First-principles data

| compound | system | functional | remark | result |
|---|---|---|---|---|
| c-In2O3 | defect pair of N replacing O and Sn replacing In, charge +1, spin 1/2, on the In site with 6 O at a mean 2.18 Å, about C1 symmetry | DD-PBE0 on HSE06 geometries | - | total spin population on the In atoms 0.00 electrons; total spin population on the N atoms 0.83 electrons; total spin population on the O atoms 0.18 electrons; total spin population on the Sn atoms -0.01 electrons |
| InP | Si replacing P, charge 0, spin 1/2, about Cs symmetry | PBEsol on HSE06 geometries | sensitive to the k-mesh | total spin population on the In atoms 0.13 electrons; total spin population on the P atoms 0.71 electrons; total spin population on the Si atoms 0.15 electrons |